We ran DFT-HSE06 on the (10-10) surface of R8 Si (film thickness: 3.4 Å, termination: H) and found that its ionization energy is 5.96 eV.

We ran WC on Cr2CN (space group P-3m1) and found that its density of states within about 0.2 eV of the Fermi level is 0.894 states/eV per atom, its spin polarisation near the Fermi level is 38.51 % and its largest spin moment on one atom is 0.894 μB.

We ran DFT-PBEsol on Ga substituting for Sn (site 1 of 3) in Sn3GeO8 (space group P2) (1 in 6) and found that its net spin moment of the cell is 1 μB and its largest spin moment on one atom is 0.144 μB.

We ran PBE+D3(BJ) on a neutral missing hafnium atom (V_Hf) in ClHfN (space group R-3m) (biaxially strained by +1.6% in the (0001) plane (ordered-cell indices), supercell of 24 atoms, chemical potentials of the pure elements) and found that its formation energy is 11.94 eV.

When the (11-20) surface of AlCInO (space group P3m1) (d_slab = 6.8 Å) is calculated with DFT-PBEsol, the mean distance to the nearest neighbour is 1.930 Å, the distance between the film's outermost nuclei is 5.530 Å and the shortest distance between two atoms is 1.783 Å.

When a neutral missing germanium atom (V_Ge) (site 1 of 2) in GeN₄Si₂ (space group Pm) (28-atom host supercell) is calculated with mBJ, the largest spin moment on one atom is 0.613 μB.

We ran HSE06@PBE on the (10-10) surface of AlInS₃ (space group P6₃/mmc) (d_slab = 13.5 Å) and found that its calculated band gap is 1.83 eV.

When the (100) surface of W3GeSi5 (space group Fmm2) (4.6 Å film) is calculated with PET-OMAD-S (machine-learned potential), the surface energy is 2.16 J/m2.

We ran DFT (LDA) on Hf substituting for Ti in rock-salt TiN (space group Fm-3m) (1 in 16) and found that its density of states within about 0.4 eV of the Fermi level is 0.399 states/eV per atom.

We ran DFT-PBEsol on neutral interstitial zinc (Znᵢ) in SrZn₁₃ (space group Fm-3c) (28-atom host supercell) and found that its largest shift of a host atom is 1.123 Å.

When a neutral missing phosphorus atom (V_P) in a sheet of AsPTe₃ (30-atom host supercell) is calculated with DFT-PBE, the height between the outermost atoms is 6.361 Å, the mean outward shift of the defect site's first shell of neighbours is 0.061 Å and the largest shift of a host atom is 0.473 Å.

We ran DFT-PBEsol on GeNi₄Si (space group Pmn2₁) and found that its volume is 11.0 Å³/atom.